{"compound": "Na5NpO6", "space_group": "C2/m, No. 12", "system": "biaxially strained by +2.25% in the (100) plane, cell otherwise fixed", "method": "HSE06 hybrid DFT", "calculated band-gap energy [eV]": 3.3}
{"compound": "Sc2Zn2O5", "space_group": "P-3m1", "method": "HSE06 hybrid DFT", "calculated band-gap energy [eV]": 4.1}